{"compound": "180° domain wall on the (110) plane of Pca2_1 Hf0.5Zr0.5O2", "system": "with the tetragonal pattern kept and the polar layers shifted by half a cell, cations ordered in planes that alternate along a", "method": "LDA on r2SCAN+rVV10 geometries", "remark": "not checked against measurements", "domain wall energy per unit area [mJ/m²]": 415.8, "rigid-wall hopping barrier for one step, O staying in its cation tetrahedron [mJ/m²]": 31.1}
{"compound": "180° domain wall on the (10-10) plane in wurtzite GaN", "system": "the zigzag inversion boundary IDB*, at -4% biaxial strain across the polar axis", "method": "r2SCAN", "remark": "not checked against measurements", "domain wall energy per unit area [mJ/m²]": 398.2, "areal energy barrier for rigid domain-wall motion by one step [mJ/m²]": 782.0, "polarisation change across the domain wall [μC/cm2]": 302.3}
{"compound": "180° domain wall on the (010) plane of Pca2_1 HfO2", "system": "with the tetragonal pattern kept and the polar layers in register, at +2% biaxial strain across the polar axis", "method": "r2SCAN", "remark": "not checked against measurements", "domain wall energy per unit area [mJ/m²]": 227.3, "rigid-wall hopping barrier for one step, O staying in its cation tetrahedron [mJ/m²]": 149.3, "cross-wall polarization change (O staying in its cation tetrahedron) [μC/cm2]": 87.5}
{"compound": "the 180° domain wall on (100) in polar orthorhombic (Pca21) ZrO2", "system": "with the tetragonal pattern reversed and the polar layers in register, at +1% biaxial strain across the polar axis", "method": "PBEsol", "remark": "not checked against measurements", "domain wall energy per unit area [mJ/m²]": 269.1, "barrier for the whole wall to move one step with oxygen crossing the cation plane [mJ/m²]": 22.1, "polarisation change across the domain wall, with oxygen crossing the cation plane [μC/cm2]": 135.2}
{"compound": "180° ferroelectric domain wall on (100) in tetragonal PbTi0.833Zr0.167O3", "system": "one random arrangement of 180 sites", "method": "PBEsol on r2SCAN+rVV10 geometries", "remark": "not checked against measurements; the walls aren't all flat", "domain wall energy per unit area [mJ/m²]": 165, "average Peierls-type barrier for one-step motion of a flat domain wall [mJ/m²]": 78}
{"compound": "180° domain wall on the (21-30) plane in wurtzite AlN", "system": "an IDB* with a kink every 2½ cells, whose step moves those kinks", "method": "LDA on r2SCAN+rVV10 geometries", "remark": "not checked against measurements", "domain wall energy per unit area [mJ/m²]": 302.8, "areal energy barrier for rigid domain-wall motion by one step [mJ/m²]": 193.2}
{"compound": "180° domain wall on the (21-30) plane in wurtzite AlP", "system": "an IDB* with a kink every 2½ cells, whose step moves those kinks, at -3% biaxial strain across the polar axis", "method": "PBEsol", "remark": "not checked against measurements", "domain wall energy per unit area [mJ/m²]": 275.3, "areal energy barrier for rigid domain-wall motion by one step [mJ/m²]": 180.9, "polarisation change across the domain wall [μC/cm2]": 197.8}